Relaxed structures from a DFT study of interstitial O near the interface of SiO2 on 4H-SiC(11-20)

They can include metastable forms and reference structures, such as a clean host or a free molecule. Learned potentials proposed many of the starting structures, and made any amorphous part.

A periodic cell (C160H8O115Si212, charge +2), relaxed in HSE06:
495
Lattice="10.6618 10.0772 0 -10.6618 10.0772 0 0.455 0.5969 26.1351" pbc="T T T"
C 4.433 7.07 0.413
C 6.576 8.575 0.641
C -4.28 9.49 0.621
Si -7.896 10.211 0.632
Si 2.771 10.231 0.639
C -7.871 12.132 0.594
C -2.564 12.146 0.552
C 2.835 12.141 0.605
C 8.087 12.176 0.586
Si 4.54 5.179 0.655
C -6.143 7.048 0.653
Si -4.344 7.584 0.664
Si -2.574 10.238 0.75
Si 4.558 15.237 0.726
Si 0.995 2.621 0.785
C 0.913 4.516 0.794
Si -0.77 5.325 0.792
C -0.669 7.195 0.765
C -9.632 9.502 0.773
C 1.048 9.501 0.777
Si 8.177 10.34 0.767
Si 1.024 12.699 0.765
Si -4.332 12.793 0.793
C 0.911 14.598 0.765
C -4.322 14.721 0.832
Si -0.774 15.404 0.765
C -0.68 17.279 0.766
C -4.341 4.552 0.854
Si 1.097 7.655 0.923
Si 6.301 12.764 0.853
Si 1.139 17.738 0.908
C 6.419 9.697 1.132
Si -1.649 2.732 2.188
C 3.685 4.561 2.209
C -3.421 7.09 2.234
Si 3.757 7.719 2.16
C -7.012 9.604 2.199
C 3.67 9.614 2.208
Si -5.233 10.208 2.166
Si 0.105 10.239 2.246
Si -6.977 12.737 2.175
Si -1.648 12.776 2.15
Si 3.664 12.76 2.222
C 3.659 14.63 2.249
Si 0.127 0.161 2.272
C 0.1 2.041 2.287
C -1.651 4.611 2.288
Si -3.429 5.211 2.336
Si 1.904 5.154 2.284
C 2.013 7.029 2.344
Si -6.958 7.698 2.251
Si -1.648 7.751 2.256
C -1.663 9.637 2.254
C 8.993 9.632 2.284
C -5.211 12.108 2.265
C 0.115 12.127 2.264
C -1.645 14.699 2.267
Si 1.888 15.234 2.289
Si -3.402 15.256 2.338
Si -1.556 17.835 2.308
C 5.428 12.159 2.372
C 1.959 17.103 2.379
Si 5.358 10.329 2.467
O -3.225 17.071 2.55
C 4.655 7.09 3.699
C -4.321 9.611 3.729
C -7.871 12.139 3.737
C -2.535 12.158 3.727
Si 1.009 2.677 3.811
C -4.322 4.585 3.847
C 1.016 4.56 3.817
Si -0.754 5.209 3.819
Si 4.574 5.187 3.761
C -6.067 7.096 3.779
C -0.743 7.106 3.785
Si -4.299 7.725 3.777
Si 1.044 7.71 3.817
C -9.635 9.603 3.792
C 1.014 9.599 3.774
Si -7.861 10.242 3.76
Si 2.77 10.235 3.778
Si -2.549 10.26 3.776
Si 8.13 10.283 3.831
C 2.776 12.125 3.761
C 8.12 12.165 3.755
Si -4.316 12.744 3.791
Si 0.998 12.748 3.808
C 1.01 14.63 3.822
C -4.31 14.658 3.817
Si -0.748 15.275 3.824
Si 4.562 15.277 3.796
C -0.734 17.183 3.821
Si 6.384 7.722 3.874
C 6.367 9.595 3.852
Si 6.346 12.792 3.86
Si 1.052 17.793 3.851
Si 0.14 0.17 5.34
C 0.127 2.058 5.339
Si -1.644 2.697 5.324
C -1.645 4.58 5.341
C 3.693 4.577 5.302
Si 1.915 5.198 5.34
C -3.408 7.108 5.314
C 1.937 7.094 5.332
Si -6.963 7.723 5.32
Si -1.636 7.731 5.324
Si 3.708 7.721 5.294
C -6.977 9.613 5.297
C -1.655 9.621 5.307
C 3.688 9.607 5.303
C 9.02 9.621 5.336
Si -5.203 10.241 5.294
Si 0.122 10.239 5.324
C -5.201 12.138 5.318
C 0.119 12.129 5.333
Si -6.979 12.759 5.294
Si -1.651 12.76 5.306
Si 3.675 12.756 5.317
C 3.681 14.644 5.325
C -1.645 14.652 5.336
Si -3.419 5.218 5.36
C 7.264 7.095 5.354
Si 5.46 10.24 5.391
C 5.457 12.13 5.361
Si -3.416 15.272 5.363
Si 1.911 15.274 5.351
C 1.925 17.169 5.362
Si -1.625 17.812 5.361
C -6.074 7.1 6.843
C 4.591 7.099 6.826
C -4.314 9.617 6.833
Si -7.861 10.246 6.847
C -7.866 12.142 6.831
C -2.54 12.141 6.841
C 2.789 12.133 6.845
Si 1.02 2.688 6.876
C -4.309 4.577 6.879
C 1.027 4.576 6.87
Si -0.748 5.211 6.871
Si 4.58 5.202 6.854
C -0.74 7.105 6.851
Si -4.301 7.729 6.852
Si 1.035 7.725 6.868
Si 6.36 7.726 6.888
C -9.637 9.615 6.865
C 1.018 9.612 6.853
C 6.357 9.61 6.891
Si -2.539 10.247 6.851
Si 2.79 10.241 6.856
Si 8.13 10.253 6.881
C 8.124 12.143 6.855
Si -4.316 12.758 6.866
Si 1.012 12.759 6.875
Si 6.349 12.768 6.893
C -4.31 14.648 6.872
C 1.021 14.647 6.875
Si -0.749 15.281 6.876
Si 4.578 15.283 6.865
C -0.74 17.178 6.872
Si 1.036 17.803 6.887
C 0.128 2.067 8.411
Si -1.646 2.694 8.402
C -1.638 4.58 8.394
C 3.692 4.576 8.384
Si -3.413 5.212 8.408
Si 1.918 5.208 8.408
C -3.406 7.106 8.379
C 1.924 7.103 8.392
C 7.257 7.098 8.397
Si -6.963 7.725 8.381
Si -1.633 7.73 8.39
Si 3.695 7.725 8.375
C -6.976 9.614 8.377
C -1.648 9.618 8.38
C 3.684 9.612 8.382
C 9.019 9.617 8.399
Si -5.203 10.246 8.383
Si 0.126 10.247 8.398
Si 5.457 10.249 8.419
C -5.205 12.14 8.394
C 0.123 12.14 8.408
C 5.455 12.141 8.414
Si -6.98 12.763 8.379
Si -1.651 12.764 8.393
Si 3.678 12.763 8.389
C -1.641 14.653 8.394
C 3.689 14.65 8.392
Si -3.414 15.281 8.41
Si 1.917 15.283 8.412
C 1.925 17.178 8.403
Si -1.632 17.806 8.409
Si 0.133 20.329 8.408
C -4.3 4.579 9.937
C 1.032 4.579 9.941
Si -0.741 5.212 9.926
Si 4.586 5.205 9.927
C -6.065 7.099 9.895
C -0.734 7.106 9.915
C 4.595 7.099 9.891
Si -4.292 7.73 9.916
Si 1.034 7.732 9.931
Si 6.367 7.729 9.929
C -9.646 9.623 9.937
C -4.315 9.619 9.914
C 1.012 9.622 9.93
C 6.348 9.618 9.937
Si -7.869 10.245 9.92
Si -2.54 10.249 9.92
Si 2.787 10.244 9.925
Si 8.124 10.251 9.936
C -7.875 12.137 9.9
C -2.545 12.143 9.922
C 2.784 12.135 9.906
C 8.119 12.145 9.929
Si -4.319 12.764 9.941
C -4.303 14.652 9.935
C 1.029 14.654 9.942
Si -0.743 15.286 9.929
Si 4.587 15.283 9.93
C -0.734 17.181 9.926
Si 1.036 17.809 9.938
Si 1.015 2.692 9.959
Si 1.011 12.767 9.957
Si 6.344 12.77 9.955
C -3.375 7.109 11.436
C 7.284 7.106 11.441
Si -6.953 7.716 11.425
Si 3.705 7.717 11.425
C -6.982 9.606 11.448
C -1.654 9.626 11.447
Si -6.994 12.761 11.434
Si 3.666 12.761 11.438
C 0.112 2.085 11.514
Si -1.658 2.696 11.467
C -1.625 4.583 11.452
C 3.697 4.565 11.455
Si -3.4 5.213 11.467
Si 1.932 5.213 11.478
C 1.932 7.107 11.453
Si -1.607 7.74 11.456
C 3.678 9.607 11.453
C 9.01 9.625 11.46
Si -5.219 10.254 11.452
Si 0.118 10.262 11.474
Si 5.441 10.257 11.467
C -5.219 12.146 11.475
C 5.442 12.148 11.486
C 0.108 12.16 11.511
Si -1.661 12.771 11.463
C 3.697 14.642 11.455
C -1.628 14.658 11.452
Si -3.404 15.287 11.467
Si 1.931 15.29 11.477
C 1.935 17.183 11.453
Si -1.608 17.815 11.465
Si 0.122 20.34 11.482
C -6.002 7.039 12.885
C 4.653 7.041 12.887
Si -4.272 7.745 12.947
Si 6.385 7.746 12.948
C -7.929 12.116 12.907
C 2.73 12.117 12.909
C -4.28 4.576 13.014
C 1.084 4.627 13.045
Si -0.707 5.239 12.964
Si 4.599 5.163 13.001
C -0.704 7.12 12.992
Si 1.075 7.751 13.005
C -4.354 9.634 12.977
C 0.998 9.626 13.002
C 6.306 9.637 12.988
Si -7.894 10.237 12.982
Si -2.578 10.233 12.98
Si 2.762 10.239 12.986
Si 8.085 10.233 12.992
C -2.579 12.129 12.987
C 8.084 12.13 12.989
Si -4.332 12.768 13.031
Si 6.33 12.772 13.04
C -4.283 14.651 13.013
C 1.08 14.702 13.041
Si 4.601 15.241 12.997
Si -0.71 15.313 12.966
C -0.702 17.195 12.998
Si 1.078 17.826 13.002
C 1.002 19.703 13.009
Si 1.017 2.728 13.069
Si 1.014 12.806 13.064
Si -1.685 2.741 14.432
Si -6.793 7.689 14.379
Si 3.858 7.693 14.383
Si -7.092 12.677 14.429
Si 3.567 12.682 14.43
Si -1.688 12.817 14.435
C -1.621 4.621 14.467
Si -3.372 5.312 14.489
C -3.396 7.171 14.494
C 2.078 7.216 14.52
C 7.265 7.168 14.486
Si -1.637 7.711 14.516
C -6.941 9.53 14.468
C 3.713 9.535 14.476
C -1.675 9.566 14.456
C 8.99 9.563 14.468
Si 0.031 10.228 14.503
Si 10.7 10.22 14.517
C -1.626 14.695 14.468
Si -3.375 15.386 14.489
C 2.087 17.288 14.503
Si -1.637 17.784 14.522
C 0.058 2.043 14.6
C 3.726 4.504 14.58
Si 1.996 5.336 14.592
Si -5.214 10.229 14.566
Si 5.441 10.236 14.571
C -5.305 12.125 14.554
C 0.055 12.124 14.593
C 5.354 12.132 14.562
C 3.724 14.584 14.57
Si 1.995 15.412 14.584
H -2.17 9.941 15.359
H 8.496 9.937 15.372
H -7.786 12.168 15.627
H 2.869 12.176 15.627
O -5.897 7.278 15.716
O 4.759 7.278 15.714
O -4.23 5.019 15.845
O 0.964 5.068 15.816
O -0.955 6.937 15.835
O -7.605 9.49 15.767
O -4.46 9.48 15.818
O 0.561 9.477 15.849
O 3.058 9.49 15.782
O 6.197 9.482 15.817
O -5.179 12.775 15.846
O -4.23 15.097 15.848
O 0.961 15.141 15.806
O -0.961 17.004 15.841
Si -0.641 5.33 15.9
Si 6.291 7.838 15.941
Si 1.784 8.423 15.943
O 8.434 12.441 15.946
O 5.463 12.785 15.857
Si -0.643 15.398 15.902
Si 1.8 18.481 15.927
O 0.564 19.524 15.858
O 0.314 2.447 15.99
Si -4.366 7.837 15.964
O -2.218 12.431 15.953
O 0.322 12.516 15.983
Si -5.666 14.359 15.975
Si 4.986 14.376 15.967
Si -1.006 2.838 16.928
Si -0.992 12.897 16.934
O -1.068 4.454 17.203
O -1.058 14.515 17.205
O 1.66 7.636 17.334
O 1.744 17.631 17.284
O 4.373 4.582 17.419
O -3.733 7.522 17.429
O 6.942 7.522 17.389
O 4.345 14.718 17.395
O -1.059 2.115 18.332
O -1.025 12.171 18.341
Si 1.728 7.801 18.93
Si 7.152 8.134 18.875
Si -3.494 8.154 18.913
Si 4.553 14.335 18.937
Si 1.801 17.845 18.875
O 8.633 8.799 18.997
O -2.041 8.879 18.977
Si -6.112 14.301 18.971
O 5.861 9.096 19.127
O -7.283 7.977 19.176
O 3.312 8.026 19.207
O -4.787 9.104 19.163
O -6.598 12.806 19.247
O 4.004 12.856 19.184
O 0.702 19.006 19.175
O 6.127 14.357 19.286
O 0.639 8.924 19.365
O -4.567 14.4 19.403
O -7.034 10.372 19.615
O 3.667 10.429 19.639
O 1.376 6.464 19.782
Si -6.247 9.011 19.843
Si 4.403 9.037 19.823
O 1.434 16.558 19.794
Si -1.376 2.088 19.906
O 3.672 5.217 19.864
Si -1.368 12.207 19.913
O 3.75 15.333 19.895
Si -0.72 19.261 19.896
O 7.084 7.032 20.039
Si -0.82 9.224 20.002
O -3.474 7.114 20.145
O 1.735 2.037 20.239
Si -7.351 11.793 20.22
Si 3.271 11.854 20.182
O 1.686 12.126 20.192
O -2.912 12.546 20.195
O 7.739 12.491 20.227
O 9.732 10.703 20.36
O -0.976 10.756 20.454
Si 6.866 13.791 20.605
Si 2.41 5.671 20.742
O -0.517 13.3 20.737
Si -3.799 13.789 20.687
O -0.519 3.154 20.757
Si 2.474 15.777 20.768
Si 0.976 2.97 21.307
O -2.908 4.879 21.255
Si 0.977 13.084 21.282
O -0.603 18.454 21.297
O 1.663 4.423 21.422
O -0.927 8.435 21.402
O -6.07 8.649 21.409
O 4.587 8.658 21.386
O 1.712 14.511 21.403
O -2.947 14.981 21.355
Si -3.505 16.479 21.513
Si -3.466 6.355 21.566
O 3.673 11.992 21.743
O 5.754 13.494 21.731
O -6.903 11.824 21.769
O -4.845 13.343 21.816
O 3 6.591 21.941
O 3.044 16.672 21.995
O -4.966 6.393 22.187
O 5.673 6.423 22.189
Si 4.365 7.361 22.309
Si -6.244 7.367 22.373
O -2.501 17.257 22.496
O 5.955 11.083 22.591
Si 4.991 12.369 22.564
Si -1.501 18.5 22.617
O -2.482 6.927 22.716
O 8.327 9.811 22.682
Si -5.658 12.264 22.671
O 1.023 2.276 22.786
Si -1.661 8.308 22.821
O 1.012 12.384 22.759
O -4.731 11.008 23.013
O -2.733 9.456 23.176
Si 7.166 10.563 23.493
O -6.303 7.875 23.909
O 4.22 7.867 23.851
Si -3.464 10.665 23.944
O -2.458 11.939 23.947
O -0.76 3.525 24.035
O -0.523 8.265 23.982
O -6.198 12.911 24.042
O -0.589 18.385 23.966
O 4.589 12.865 24.052
O -0.587 13.809 24.121
Si 0.791 3.058 24.175
O 7.794 11.898 24.191
Si 0.901 13.174 24.155
O 2.278 14.041 24.337
O 2.142 3.98 24.379
O 6.428 9.413 24.386
O -3.129 4.453 24.496
O -3.059 14.39 24.462
Si -2.144 3.154 24.788
Si -1.951 13.212 24.777
O 7.138 6.966 24.852
Si 3.58 3.614 25.113
Si 3.685 13.679 25.115
Si 3.682 8.341 25.279
Si 6.34 8.206 25.442
Si -6.742 8.325 25.377
Si -0.386 8.949 25.425
O -4.199 10.468 25.41
Si -2.93 15.666 25.429
Si -0.422 19.035 25.421
O 4.306 5.027 25.505
Si -2.904 5.715 25.531
O -3.231 7.336 25.496
O -6.835 9.961 25.498
O 3.783 9.975 25.466
O 4.352 15.108 25.535
O 2.241 7.73 25.643
O -1.562 10.047 25.568
O 0.912 9.963 25.585
O 9.008 10.01 25.616
O 0.81 12.492 25.631
O 0.863 20.047 25.585
O 0.71 2.432 25.675
O -1.289 5.571 25.679
O -1.339 15.776 25.662
O 2.415 17.819 25.714
H -4.678 13.009 25.765
H 5.992 12.817 25.855
H 1.88 5.494 26.044
H 1.9 15.584 26.03

A periodic cell (C160H8O115Si212, charge +1, net moment 1 μB), relaxed in HSE06:
495
Lattice="10.6618 10.0772 0 -10.6618 10.0772 0 0.455 0.5969 26.1351" pbc="T T T"
C 4.42 7.069 0.442
C -4.274 9.495 0.626
Si -7.874 10.213 0.639
Si 2.771 10.227 0.64
C -7.86 12.134 0.598
C 2.827 12.144 0.607
C -2.565 12.153 0.555
C 8.097 12.21 0.586
Si 4.532 5.191 0.661
C -6.133 7.051 0.661
Si -4.337 7.588 0.669
Si 4.562 15.239 0.729
C -0.668 17.305 0.749
Si 1.003 2.623 0.786
C 0.917 4.519 0.793
Si -0.764 5.331 0.795
C -0.665 7.201 0.769
C 6.919 8.453 0.751
C -9.598 9.504 0.773
C 1.046 9.506 0.779
Si -2.57 10.246 0.751
Si 8.178 10.357 0.796
Si 1.021 12.707 0.77
Si -4.333 12.804 0.8
Si 6.313 12.769 0.849
C 0.9 14.607 0.764
C -4.329 14.723 0.844
Si -0.784 15.429 0.754
C -4.338 4.561 0.855
Si 1.104 7.66 0.924
Si 1.148 17.742 0.902
C 6.518 9.623 1.137
Si -1.648 12.787 2.149
Si -1.644 2.739 2.177
C 3.682 4.56 2.216
C -3.416 7.095 2.239
Si 3.753 7.717 2.158
C -6.998 9.606 2.208
C 3.662 9.611 2.209
Si -5.225 10.212 2.172
Si 0.108 10.243 2.248
Si -6.974 12.741 2.18
Si 3.674 12.75 2.217
C 3.661 14.626 2.249
Si 0.148 0.166 2.269
C 0.111 2.049 2.288
C -1.645 4.62 2.291
Si -3.426 5.213 2.335
Si 1.903 5.157 2.287
Si -6.955 7.699 2.253
Si -1.643 7.755 2.259
C -1.661 9.642 2.256
C 9.045 9.658 2.303
C -5.208 12.109 2.272
C 0.113 12.131 2.268
C -1.648 14.705 2.261
Si 1.888 15.236 2.286
Si -3.409 15.256 2.348
Si -1.585 17.871 2.263
C 2.006 7.03 2.353
Si 5.388 10.284 2.371
C 5.434 12.136 2.351
C 1.963 17.104 2.379
O -3.237 17.031 2.609
C 4.649 7.089 3.708
C -4.315 9.612 3.735
C -7.867 12.139 3.742
C -2.534 12.162 3.729
Si 1.012 2.679 3.809
C -4.323 4.578 3.843
C 1.017 4.562 3.822
Si -0.753 5.213 3.82
Si 4.571 5.188 3.763
C -6.064 7.095 3.782
C -0.742 7.11 3.791
Si -4.296 7.726 3.778
Si 1.043 7.713 3.819
C -9.618 9.607 3.794
C 1.016 9.603 3.778
C 6.366 9.591 3.834
Si -7.853 10.243 3.764
Si 2.778 10.234 3.769
Si -2.545 10.264 3.777
Si 8.135 10.281 3.815
C 2.778 12.127 3.759
C 8.124 12.168 3.75
Si -4.317 12.744 3.796
Si 1.001 12.752 3.807
Si 6.346 12.777 3.841
C 1.007 14.634 3.821
C -4.315 14.651 3.827
Si -0.752 15.289 3.814
Si 4.564 15.274 3.793
C -0.746 17.195 3.798
Si 1.043 17.797 3.841
Si 6.381 7.72 3.878
Si 0.141 0.169 5.333
C 0.128 2.059 5.339
Si -1.645 2.695 5.316
C -1.645 4.581 5.342
C 3.692 4.577 5.308
Si 1.915 5.2 5.34
C -3.408 7.106 5.317
C 1.936 7.095 5.337
Si -6.964 7.722 5.318
Si -1.636 7.732 5.325
Si 3.708 7.722 5.292
C -6.971 9.612 5.303
C -1.653 9.623 5.31
C 3.689 9.607 5.302
C 9.02 9.624 5.336
Si -5.199 10.24 5.297
Si 0.125 10.241 5.322
C -5.2 12.136 5.324
C 0.121 12.131 5.334
Si -6.978 12.76 5.296
Si -1.649 12.765 5.303
Si 3.677 12.754 5.311
C 3.681 14.644 5.325
C -1.645 14.656 5.333
Si 1.91 15.275 5.346
Si -1.627 17.814 5.347
Si -3.421 5.213 5.355
C 7.261 7.096 5.364
Si 5.464 10.237 5.367
C 5.459 12.128 5.354
Si -3.417 15.275 5.364
C 1.922 17.171 5.358
C -6.075 7.099 6.844
C 4.59 7.099 6.83
C -4.311 9.616 6.837
Si -7.861 10.246 6.846
Si 2.793 10.241 6.85
C -7.866 12.141 6.834
C -2.539 12.142 6.842
C 2.79 12.134 6.843
Si 1.019 2.688 6.873
C -4.31 4.576 6.878
C 1.026 4.576 6.872
Si -0.749 5.21 6.869
Si 4.58 5.204 6.854
C -0.741 7.106 6.854
Si -4.301 7.728 6.851
Si 1.035 7.726 6.868
Si 6.36 7.728 6.888
C -9.636 9.615 6.864
C 1.019 9.613 6.854
C 6.355 9.612 6.885
Si -2.537 10.248 6.85
Si 8.131 10.252 6.874
C 8.125 12.144 6.853
Si -4.315 12.758 6.866
Si 1.014 12.76 6.872
Si 6.348 12.765 6.884
C -4.31 14.648 6.876
C 1.021 14.648 6.874
Si -0.749 15.284 6.871
Si 4.578 15.281 6.861
C -0.741 17.18 6.867
Si 1.034 17.804 6.882
C 0.127 2.067 8.411
Si -1.647 2.692 8.397
C -1.638 4.58 8.395
C 3.692 4.575 8.386
Si -3.413 5.21 8.405
Si 1.918 5.207 8.406
C -3.406 7.104 8.38
C 1.923 7.103 8.395
C 7.256 7.099 8.4
Si -6.963 7.724 8.379
Si -1.633 7.73 8.389
Si 3.695 7.725 8.374
C -6.976 9.613 8.379
C -1.647 9.618 8.382
C 3.685 9.612 8.382
C 9.019 9.618 8.398
Si -5.202 10.245 8.382
Si 0.127 10.248 8.396
Si 5.458 10.249 8.411
C -5.205 12.139 8.396
C 0.124 12.141 8.409
C 5.456 12.141 8.412
Si -6.98 12.763 8.378
Si -1.65 12.765 8.39
Si 3.679 12.762 8.385
C 3.689 14.65 8.392
C -1.641 14.654 8.393
Si -3.414 15.282 8.409
Si 1.916 15.283 8.408
C 1.924 17.179 8.402
Si -1.633 17.806 8.403
Si 0.132 20.328 8.404
C -4.3 4.578 9.937
C 1.031 4.579 9.942
Si -0.742 5.212 9.924
Si 4.586 5.205 9.926
C -6.065 7.098 9.896
C -0.735 7.106 9.917
C 4.595 7.098 9.893
Si -4.292 7.729 9.915
Si 1.034 7.731 9.93
Si 6.368 7.729 9.928
C -9.646 9.623 9.937
C -4.314 9.618 9.915
C 1.013 9.622 9.931
C 6.348 9.618 9.935
Si -7.869 10.244 9.919
Si -2.539 10.248 9.919
Si 2.788 10.243 9.922
Si 8.124 10.25 9.932
C -7.875 12.137 9.901
C -2.544 12.143 9.922
C 2.784 12.135 9.906
C 8.119 12.144 9.929
Si -4.319 12.764 9.94
C -4.302 14.652 9.936
C 1.029 14.654 9.941
Si -0.743 15.287 9.925
Si 4.586 15.282 9.927
C -0.734 17.181 9.924
Si 1.036 17.808 9.934
Si 1.015 2.692 9.956
Si 1.012 12.767 9.955
Si 6.344 12.768 9.95
C -3.375 7.107 11.437
C 7.284 7.106 11.443
Si -6.953 7.715 11.424
Si 3.705 7.716 11.424
C -6.982 9.605 11.449
C -1.654 9.625 11.448
Si -6.994 12.76 11.433
Si 3.666 12.76 11.436
C 0.111 2.084 11.514
Si -1.658 2.695 11.465
C -1.625 4.582 11.452
C 3.697 4.564 11.456
Si -3.401 5.211 11.465
Si 1.932 5.212 11.476
C 1.932 7.106 11.454
Si -1.607 7.739 11.455
C 3.678 9.606 11.453
C 9.01 9.624 11.459
Si -5.219 10.253 11.451
Si 0.119 10.262 11.472
Si 5.441 10.256 11.463
C -5.219 12.145 11.476
C 5.442 12.147 11.485
C 0.109 12.16 11.511
Si -1.66 12.771 11.461
C 3.697 14.642 11.456
C -1.628 14.658 11.451
Si -3.404 15.286 11.466
Si 1.931 15.289 11.475
C 1.935 17.183 11.453
Si -1.608 17.815 11.462
Si 0.122 20.339 11.479
C -6.003 7.038 12.886
C 4.653 7.04 12.889
Si -4.272 7.744 12.947
Si 6.385 7.745 12.948
C -7.929 12.115 12.907
C 2.731 12.116 12.909
C -4.28 4.575 13.014
C 1.083 4.625 13.045
Si -0.708 5.237 12.963
Si 4.599 5.162 12.999
C -0.704 7.119 12.993
Si 1.075 7.75 13.004
C -4.355 9.633 12.977
C 0.998 9.626 13.002
C 6.306 9.636 12.988
Si -7.894 10.236 12.982
Si -2.578 10.232 12.979
Si 2.763 10.238 12.985
Si 8.085 10.232 12.989
C -2.579 12.128 12.987
C 8.083 12.129 12.99
Si -4.332 12.767 13.03
Si 6.33 12.77 13.038
C -4.283 14.65 13.013
C 1.081 14.702 13.041
Si 4.601 15.24 12.996
Si -0.71 15.312 12.964
C -0.702 17.194 12.997
Si 1.078 17.825 13.001
C 1.001 19.702 13.008
Si 1.016 2.727 13.066
Si 1.014 12.806 13.063
Si -1.685 2.74 14.432
Si -6.794 7.687 14.38
Si 3.859 7.691 14.384
Si -7.091 12.676 14.427
Si 3.568 12.681 14.429
Si -1.688 12.816 14.434
C -1.622 4.62 14.467
Si -3.373 5.31 14.488
C -3.396 7.169 14.494
C 2.078 7.215 14.52
C 7.265 7.168 14.487
Si -1.638 7.71 14.515
C -6.942 9.529 14.469
C 3.713 9.533 14.477
C -1.675 9.565 14.456
C 8.99 9.562 14.466
Si 0.031 10.228 14.5
Si 10.7 10.219 14.514
C -1.626 14.695 14.467
Si -3.375 15.386 14.488
C 2.086 17.287 14.505
Si -1.637 17.783 14.52
C 0.058 2.042 14.598
C 3.727 4.503 14.579
Si 1.996 5.334 14.59
Si -5.215 10.227 14.564
Si 5.441 10.234 14.57
C -5.304 12.123 14.552
C 0.055 12.124 14.592
C 5.354 12.13 14.562
C 3.725 14.583 14.572
Si 1.995 15.411 14.584
H -2.169 9.94 15.359
H 8.496 9.936 15.371
H -7.784 12.167 15.627
H 2.871 12.174 15.627
O -5.898 7.277 15.717
O 4.76 7.277 15.716
O -4.229 5.018 15.846
O 0.964 5.067 15.815
O -0.956 6.935 15.835
O -7.604 9.487 15.77
O -4.461 9.478 15.818
O 0.56 9.477 15.847
O 3.057 9.488 15.783
O 6.197 9.48 15.818
O -5.178 12.772 15.844
O -4.23 15.095 15.847
O 0.962 15.14 15.807
O -0.96 17.004 15.84
Si -0.641 5.328 15.899
Si 6.293 7.836 15.946
Si 1.782 8.422 15.942
O 8.439 12.438 15.948
O 5.464 12.783 15.857
Si -0.643 15.397 15.9
Si 1.798 18.48 15.93
O 0.564 19.526 15.857
O 0.317 2.446 15.987
Si -4.366 7.834 15.964
O -2.217 12.431 15.952
O 0.322 12.515 15.983
Si -5.666 14.356 15.973
Si 4.987 14.374 15.97
Si -1.001 2.833 16.93
Si -0.991 12.897 16.934
O -1.065 4.45 17.203
O -1.059 14.515 17.204
O 1.649 7.633 17.33
O 1.733 17.638 17.291
O 4.369 4.575 17.415
O -3.734 7.517 17.428
O 6.944 7.516 17.393
O 4.349 14.713 17.4
O -1.043 2.109 18.332
O -1.023 12.173 18.341
Si 1.719 7.802 18.927
Si -3.499 8.143 18.916
Si 7.149 8.133 18.882
Si 4.547 14.337 18.948
Si 1.787 17.845 18.885
O 8.626 8.808 18.997
O -2.049 8.873 18.982
Si -6.117 14.303 18.97
O 5.853 9.09 19.115
O -7.297 7.983 19.182
O 3.3 8.036 19.196
O -4.794 9.09 19.164
O 3.972 12.87 19.199
O 0.687 18.998 19.197
O -6.603 12.809 19.253
O 6.118 14.345 19.302
O 0.629 8.925 19.36
O -4.572 14.404 19.398
O -7.025 10.376 19.613
O 3.675 10.437 19.627
O 3.665 5.226 19.848
O 1.367 6.464 19.775
Si -6.253 9.008 19.848
Si 4.397 9.037 19.818
O 1.428 16.553 19.798
Si -1.37 2.088 19.906
Si -1.371 12.21 19.913
O 3.755 15.353 19.895
Si -0.737 19.259 19.916
Si -0.827 9.224 20.006
O 7.091 7.043 20.056
O -3.477 7.097 20.14
O 1.735 2.029 20.245
Si -7.35 11.792 20.228
Si 3.263 11.848 20.195
O 1.675 12.104 20.21
O 7.743 12.489 20.209
O -2.915 12.554 20.187
O 9.729 10.705 20.371
O -0.989 10.756 20.451
Si 6.863 13.773 20.618
Si 2.407 5.673 20.736
O -0.517 13.301 20.738
Si -3.805 13.794 20.684
O -0.515 3.157 20.753
Si 2.474 15.777 20.772
Si 0.977 2.969 21.312
O -2.92 4.868 21.268
Si 0.973 13.079 21.291
O -0.644 18.459 21.317
O 1.667 4.42 21.413
O -0.928 8.437 21.406
O -6.075 8.645 21.412
O 4.582 8.655 21.375
O 1.721 14.501 21.394
O -2.956 14.983 21.355
Si -3.514 16.482 21.532
Si -3.472 6.347 21.57
O 5.765 13.439 21.74
O -6.901 11.815 21.775
O 3.667 11.976 21.753
O -4.855 13.341 21.806
O 2.993 6.596 21.927
O 3.037 16.674 22.001
O -4.975 6.386 22.182
O 5.658 6.423 22.185
Si 4.353 7.369 22.316
Si -6.248 7.365 22.381
O -2.505 17.236 22.525
Si 4.982 12.336 22.591
Si -1.534 18.504 22.648
O -2.491 6.936 22.711
O 8.265 9.793 22.718
O 5.907 11.03 22.669
Si -5.657 12.266 22.676
O 1.025 2.277 22.788
Si -1.664 8.313 22.826
O 1.001 12.392 22.771
O -4.722 11.015 23.016
O -2.728 9.469 23.175
Si 7.139 10.554 23.58
O 4.175 7.889 23.833
O -6.291 7.876 23.913
O -0.752 3.529 24.039
O -0.527 8.267 23.985
Si -3.455 10.676 23.952
O -2.457 11.956 23.951
O -6.194 12.915 24.043
O -0.6 18.414 23.979
O 4.571 12.878 24.055
O -0.593 13.829 24.127
Si 0.793 3.055 24.183
O 7.772 11.935 24.176
Si 0.892 13.188 24.166
O 2.269 14.053 24.343
O 2.147 3.977 24.378
O -3.116 4.473 24.492
O 6.445 9.448 24.549
O -3.07 14.407 24.468
Si -2.139 3.162 24.8
Si -1.959 13.235 24.785
O 7.065 6.976 24.873
Si 3.584 3.618 25.119
Si 3.677 13.688 25.125
Si 3.704 8.339 25.287
Si -6.728 8.325 25.386
Si -0.385 8.953 25.431
O -4.192 10.476 25.415
Si -2.957 15.695 25.43
Si -0.402 19.098 25.42
O 4.305 5.029 25.509
Si -2.898 5.723 25.535
O -3.225 7.347 25.497
O -6.81 9.961 25.506
O 3.779 9.978 25.468
O 4.347 15.117 25.539
O 2.248 7.74 25.648
Si 6.411 8.241 25.634
O 0.907 9.973 25.588
O -1.563 10.052 25.567
O 9.155 10.198 25.578
O 0.798 12.501 25.638
O 0.958 20.018 25.56
O 0.724 2.425 25.678
O -1.282 5.589 25.68
O -1.361 15.801 25.661
O 2.44 17.805 25.722
H 5.999 12.853 25.841
H -4.677 13.009 25.775
H 1.886 5.504 26.047
H 1.896 15.59 26.032
